r2SCAN+rVV10 predicts that HoInTe2 (space group R-3m, No. 166) has a mean Bader basin volume (Ho) of 17.5 Å³, a mean Bader basin volume (In) of 29.4 Å³ and a mean Bader basin volume (Te) of 42.2 Å³.
r2SCAN+rVV10 gives Cs6Ag2Br3Cl (space group C2/m, No. 12) a mean Bader basin volume (Cs) of 42.2 Å³, a mean Bader basin volume (Ag) of 54.5 Å³, a mean Bader basin volume (Br) of 48.9 Å³ and a mean Bader basin volume (Cl) of 42.4 Å³.
DFT-r2SCAN gives Sr2Pt3ZnSi4 (space group P-4m2, No. 115) a mean Bader basin volume (Sr) of 16.9 Å³, a mean Bader basin volume (Pt) of 25.3 Å³, a mean Bader basin volume (Zn) of 14.9 Å³ and a mean Bader basin volume (Si) of 14.8 Å³.
DFT-r2SCAN predicts that Y3PtSi3 (space group Imm2, No. 44) has a mean Bader basin volume (Y) of 16.3 Å³, a mean Bader basin volume (Pt) of 27.6 Å³ and a mean Bader basin volume (Si) of 24.1 Å³.
DFT-r2SCAN gives lithium triniobate (space group Cmcm, No. 63) a mean Bader basin volume (Li) of 3.6 Å³, a mean Bader basin volume (Nb) of 9.7 Å³ and a mean Bader basin volume (O) of 16.3 Å³.
DFT-r2SCAN predicts that La2YMg3 (space group P4/mmm, No. 123) has a mean Bader basin volume (La) of 32.6 Å³, a mean Bader basin volume (Y) of 24.6 Å³ and a mean Bader basin volume (Mg) of 30.3 Å³.
DFT-r2SCAN predicts that CuInTiSe3 (space group Cmcm, No. 63) has a mean Bader basin volume (Cu) of 12.7 Å³, a mean Bader basin volume (In) of 24.9 Å³, a mean Bader basin volume (Ti) of 10.1 Å³ and a mean Bader basin volume (Se) of 27.3 Å³.
DFT-r2SCAN gives Ca2Pd2Zn15 (space group R-3m) a mean Bader basin volume (Ca) of 13.8 Å³, a mean Bader basin volume (Pd) of 18.9 Å³ and a mean Bader basin volume (Zn) of 15.6 Å³.